DFT results

formula & system & functional & remark & binding energy (positive if bound) relative to interstitial F 3.2 Å into the amorphous SiO2 (Fermi level at the VBM of 4H-SiC) [eV] & binding energy (positive if bound) relative to interstitial F 3.2 Å into the amorphous SiO2 (Fermi level at mid-gap of 4H-SiC) [eV] \\
\hline
O vacancy with added F near the interface of SiO2 on the polar faces of 4H-SiC & in a-SiO₂ 0.9 Å from interface 1, the Si-face 4H-SiC(0001)/a-SiO₂ interface & r2SCAN & one site in one model; not checked against measurements & 5.35 & 2.74 \\